First-principles data

When V_O with added H near the a-Al₂O₃/a-InGa₃Zn₂O₈ interface (2.0 Å into the a-Al₂O₃ from interface 1) is calculated with r²SCAN (remark: one site in one model; the passivant doesn't stay bonded at the defect; this method missed its lab check), the length of the O-H bond, charge +3 is 0.967 Å, the harmonic wavenumber of the O-H stretching vibration for charge state +3 is 3672 1/cm, the anharmonic oxygen-hydrogen stretching wavenumber, charge +3 is 3456 1/cm, the harmonic O-D stretch wavenumber at charge state +3 is 2673 1/cm and the ν_anh(O-D), charge +3 is 2559 1/cm.

We ran r²SCAN on an O vacancy with added H near the interface of amorphous Al2O3 on amorphous InGaZnO4 (6.4 Å into the amorphous InGaZnO4 from interface 1) (remark: one site in one model; the passivant doesn't stay bonded at the defect; this method missed its lab check) and found that its length of the O-H bond, charge +3 is 0.987 Å, its harmonic wavenumber of the O-H stretching vibration for charge state +3 is 3334 1/cm, its anharmonic oxygen-hydrogen stretching wavenumber, charge +3 is 3054 1/cm, its harmonic O-D stretch wavenumber at charge state +3 is 2428 1/cm and its ν_anh(O-D), charge +3 is 2280 1/cm.